{"formula": "Dy5Ni2Sb", "sg": "#140", "xc": "DFT-r2SCAN", "bulk resistivity at room temperature [μΩ cm]": 190.0}
{"formula": "BiIn2S4", "sg": "P4/nnc", "case": "at 300 K", "xc": "r2SCAN+rVV10", "frequency at which the normalised accumulated lattice thermal conductivity for 100 nm crystallites reaches 50% [cm-1]": 45, "frequency at which the normalised accumulated lattice thermal conductivity for 100 nm crystallites reaches 90% [cm-1]": 120}
{"formula": "Li3Ga(BO3)2", "sg": "P-1", "case": "at 300 K", "xc": "DFT-r2SCAN", "force from third-order IFCs as % of that from second-order IFCs at classical thermal displacements": 15, "percent of heat-carrying phonon scattering due to four-phonon processes": 11, "percentage contribution of tunneling to thermal conductivity": 9}
{"formula": "V3WSe8", "sg": "Cm", "xc": "r2SCAN+U+rVV10", "remark": "without LO-TO splitting", "ω_max(Γ) [cm-1]": 352}
{"formula": "NdSBr", "sg": "#14", "case": "600 K", "xc": "r2SCAN+rVV10", "force from third-order IFCs as % of that from second-order IFCs at classical thermal displacements": 26, "percent of heat-carrying phonon scattering due to four-phonon processes": 15, "percentage contribution of tunneling to thermal conductivity": 18}
{"formula": "orthorhombic YMnO3", "sg": "Pnma", "xc": "r2SCAN+U", "mean on-site interatomic force constant (IFC) for Y [N/m]": 211, "mean on-site interatomic force constant (IFC) for Mn [N/m]": 333, "mean on-site interatomic force constant (IFC) for O [N/m]": 178}
{"formula": "Ba2CaCuCr2F14", "sg": "C2/c", "case": "at 300 K", "xc": "r2SCAN+U", "frequency at which the normalised accumulated lattice thermal conductivity for 100 nm crystallites reaches 50% [cm-1]": 46, "frequency at which the normalised accumulated lattice thermal conductivity for 100 nm crystallites reaches 90% [cm-1]": 231}
{"formula": "NaGe3P3", "sg": "Pmc21", "case": "holes", "xc": "r2SCAN+SOC", "(PF/τ)_max (300 K) [×10¹⁰ W/(m K² s)]": 13, "(PF/τ)_max (600 K) [×10¹⁰ W/(m K² s)]": 23, "(PF/τ)_max (900 K) [×10¹⁰ W/(m K² s)]": 29}